Calculated properties

AlN, K-for-Al substitution (K_Al), charge -1, spin 1/2, about Cs symmetry, nucleus: Al with 4 N at 1.87 to 1.91 Å, 1.91 Å from the atom with the most spin by r2SCAN on HSE06 geometries => quadrupole coupling eQVzz/h of ²⁷Al 6.71 MHz, net spin on the atom (in its Voronoi cell) 0.000 electrons
corundum (Al2O3), interstitial Ta atom (Ta_i), charge +1, spin 1, about S6 symmetry, nucleus: Al with 6 O at 1.79 to 2.23 Å, 2.3 Å from the atom with the most spin, mean of 2 alike by PBEsol on HSE06 geometries => quadrupole coupling eQVzz/h of ²⁷Al -14.0 MHz, net spin on the atom (in its Voronoi cell) 0.027 electrons